Calculated properties

compound; symmetry; functional; distance from nickel to the furthest atom in its first coordination sphere [Å]
CoNi4Si10; Immm, #71; DFT-PBEsol; 2.345